First-principles data

a-SiO2 (4.1 OH/nm²), reaction O-H* + Ru(dmbd)(CO)3 → O-Ru(CO)3(dmbd·H)* (Ru(dmbd)(CO)3 = tricarbonyl(2,3-dimethylbutadiene)ruthenium) at a full inhibitor layer of trimethoxy(propyl)silane (bound by Si(nPr)(OMe)3 + H* → SiC5H13O2* + CH4O; 2.8 per nm²), less one molecule per cell,, supercell area of 1.45 nm²
functional: r²SCAN+rVV10
remark: an unconfirmed saddle; one patch of a glass that a learned potential made; the slab has a lower form
q_Bader of the reacting O atom at the transition state: -1.46 e
q_Bader of the reacting H atom at the transition state: 0.49 e
q_Bader of the reacting Ru atom at the transition state: 1.07 e
q_Bader of the reacting C atom at the transition state: -0.38 e

a-HfO2 (6.7 OH/nm²), reaction O-H* + HfCp2Me2 → O-Hf(C5H5)2Me* + CH4 (HfCp2Me2 = bis(cyclopentadienyl)dimethylhafnium) at a full inhibitor layer of (dimethylamino)trimethylsilane (bound by SiMe3(NMe2) + H* → SiC3H9* + C2H7N; 2.5 per nm²), less one molecule per cell,, supercell area of 1.19 nm²
functional: r²SCAN+rVV10
remark: one patch of a glass that a learned potential made
q_Bader of the reacting O atom at the transition state: -1.32 e
q_Bader of the reacting H atom at the transition state: 0.41 e
q_Bader of the reacting Hf atom at the transition state: 2.18 e
q_Bader of the reacting C atom at the transition state: -0.49 e

a-Al2O3 (7.2 OH/nm²), reaction O-[C3H9Si]* + WCl5 → O-WCl4* + [C3H9Si]Cl at a full inhibitor layer of (dimethylamino)trimethylsilane (bound by SiMe3(NMe2) + H* → SiC3H9* + C2H7N; 2.7 per nm²), less one molecule per cell,, supercell area of 1.11 nm²
functional: r²SCAN+rVV10
remark: one patch of a glass that a learned potential made; the slab has a lower form
q_Bader of the reacting O atom at the transition state: -1.33 e
q_Bader of the reacting Si atom at the transition state: 2.85 e
q_Bader of the reacting W atom at the transition state: 2.42 e
q_Bader of the reacting Cl atom at the transition state: -0.60 e